(101) surface of α-cristobalite SiO2 with a single-silanol density of 4.9 nm⁻², surface O atom (bonded to Si, and to Hf of the adsorbate; 0.3 Å below the adsorbate-free surface's top heavy atom) beside the adsorbed product of the step O-Hf(C5H5)(NMe2)2* → O-Hf(C5H5)(NMeCH2)* + HNMe2 (earlier: HfCp(NMe2)3 binds at O-H and loses NMe2 as HNMe2), adsorbed at a surface density of 0.61 × 10¹⁴ per cm²
functional: HSE06 ΔSCF on r²SCAN+rVV10 geometries
remark: its lab check passed, but had no case like this; the product may have lower forms
core-level O 1s binding energy (from the vacuum level of the adsorbate-free surface, calibrated to one measured line): 536.45 eV
core-level O 1s binding-energy shift (relative to the substrate's own line): -1.50 eV